Computed values

Task: estimate the N12 result for orthorhombic Ca1 Pt2 Y1 (0 1 0) [Amm2] (9.6 Å thick) (remark: doubtful: it includes the strain energy of another functional's geometry).
Answer: surface energy 1.29 J/m²

Q: What does PBEsol give for tetragonal Au1 Fe1 Pd2 (1 1 0) [P4/mmm] (7.8 Å thick)?
A: The surface energy is 1.77 J/m².

Q: What does PBEsol give for the (110) surface of Ba4SiCl4 [C2/m] (13.2 Å film)?
A: The surface energy is 0.46 J/m².

Q: What does r²SCAN+D3(BJ)+SOC give for tetragonal Hf3 Rh2 Zr1 (1 1 0) [P4/mmm] (9.2 Å thick) (remark: doubtful: it includes the strain energy of another functional's geometry)?
A: The surface energy is 2.03 J/m².

Task: estimate the PBEsol result for the (10-10) surface of Ca2Pd6Sb3 [P-62m] (13.2 Å film).
Answer: surface energy 0.71 J/m²

Task: estimate the SevenNet-l3i5 (machine-learned potential) result for monoclinic Pb3 S1 Se2 (0 1 0) [C2/c] (19.2 Å thick).
Answer: surface energy 0.32 J/m²

Q: What does MACE-MPA-0+D3(BJ) (machine-learned potential) give for the (001) surface of Mg2GeO4 [Fddd] (5.4 Å film)?
A: The surface energy is 1.23 J/m².

Q: What does r2SCAN give for orthorhombic Ca1 Cu2 Mg5 (0 1 0) [Immm] (12.3 Å thick)?
A: The surface energy is 0.83 J/m².

Task: estimate the HSE06 result for the (100) surface of Cd5STe4 [I-4m2] (6.8 Å film).
Answer: surface energy 0.27 J/m²

Q: What does PBEsol+D3(BJ) give for the (010) surface of CdGePAs [Cc] (16.5 Å film) (remark: doubtful: it includes the strain energy of another functional's geometry)?
A: The surface energy is 0.94 J/m².

Q: What does HSE06 give for tetragonal Cs2 Hg1 Sn1 Te4 (1 0 0) [I-42m] (9.0 Å thick)?
A: The surface energy is 0.13 J/m².

Q: What does optB88-vdW give for Heusler HfPd2Sn (1 1 0) [Fm-3m] (9.2 Å thick) (remark: doubtful: it includes the strain energy of another functional's geometry)?
A: The surface energy is 1.32 J/m².

Q: What does HSE06 give for rhombohedral strontium hexafluorogermanate (11-20) [R-3m] (10.7 Å thick)?
A: The surface energy is 0.18 J/m².

Task: estimate the PBEsol result for hexagonal Ag2 La1 Mg1 (11-20) [P63/mmc] (9.6 Å thick).
Answer: surface energy 0.96 J/m²

Task: estimate the r2SCAN result for the (100) surface of Ra2TeF2 [I4/mmm] (4.4 Å film).
Answer: surface energy 0.45 J/m²

Q: What does PBEsol give for orthorhombic Ag1 Ce1 Si2 (0 0 1) [Cmcm] (6.2 Å thick)?
A: The surface energy is 1.43 J/m².

Q: What does r²SCAN+rVV10 give for the (100) surface of K2PtSb2 [Cmcm] (13.8 Å film)?
A: The surface energy is 0.30 J/m².

Task: estimate the PBEsol result for orthorhombic Ga3 N1 P1 Sb1 (1 0 0) [Imm2] (3.7 Å thick).
Answer: surface energy 0.46 J/m²

Q: What does TM give for the (110) surface of Cs2Hg3Ge2S8 [P-1] (8.0 Å film) (remark: doubtful: it includes the strain energy of another functional's geometry)?
A: The surface energy is 0.29 J/m².

Task: estimate the HSE06 result for the (100) surface of ScPdCu [Cmcm] (4.2 Å film) (remark: doubtful: it includes the strain energy of another functional's geometry).
Answer: surface energy 1.41 J/m²

Task: estimate the PBEsol result for hexagonal Ca1 Cu3 Mg3 (0001) [P63/m] (4.2 Å thick).
Answer: surface energy 0.92 J/m²

Q: What does HSE06 give for rhombohedral Cr6 W7 (10-11) [R-3m] (8.2 Å thick) (remark: doubtful: it includes the strain energy of another functional's geometry)?
A: The surface energy is 3.52 J/m².

Q: What does rev-vdW-DF2 give for the (100) surface of Cu8In [I4/mmm] (7.8 Å film) (remark: doubtful: it includes the strain energy of another functional's geometry)?
A: The surface energy is 1.58 J/m².

Q: What does HSE03 give for tetragonal Cr1 Mo1 Ta4 (1 1 0) [P4/mmm] (11.2 Å thick) (remark: doubtful: it includes the strain energy of another functional's geometry)?
A: The surface energy is 2.73 J/m².